Task: estimate the rev-vdW-DF2 result for an ordered monolayer of the thiol C10H5F17S (R-SH → RS* + ½ H2, R = 1H,1H,2H,2H-perfluorodecyl) on bare NiAl(110) surface (packing density 2.89 molecules/nm², 1 per supercell) (remark: this kind of calculation missed its lab check; such changes were mostly too negative).
Answer: work function shift relative to the uncoated surface -0.04 eV

Q: What does rev-vdW-DF2 give for an ordered monolayer of the carboxylic acid C12H25NO2 (R-COOH → RCOO* + ½ H2, R = 11-aminoundecyl) on unmodified gold (111) (packing density 3.92 molecules/nm², 2 per supercell) (remark: this kind of calculation missed its lab check; such changes were mostly too negative; without the herringbone reconstruction)?
A: The work function shift relative to the uncoated surface is -0.42 eV.

Task: estimate the optB88-vdW on rev-vdW-DF2 geometries result for an ordered monolayer of the carboxylic acid C19H38O2 (R-COOH → RCOO* + H*, R = octadecyl, H* on a surface anion) on bare wurtzite ZnO(10-10) (3.98 molecules per nm², 2 per cell) (remark: this kind of calculation missed its lab check; such changes were mostly too negative).
Answer: change in work function after coating, taken as the vacuum-level step with band bending neglected -0.66 eV

Q: What does r2SCAN+rVV10 on rev-vdW-DF2 geometries give for an ordered monolayer of C6H6O (R-OH → RO* + H*, R = phenyl, H* on a surface anion) on clean hexagonal La₂O₃(0001) (packing density 4.99 molecules/nm², 2 per supercell) (remark: this kind of calculation missed its lab check; such changes were mostly too negative; includes a rearrangement of the surface)?
A: The change in work function after coating, taken as the vacuum-level step with band bending neglected is -0.18 eV.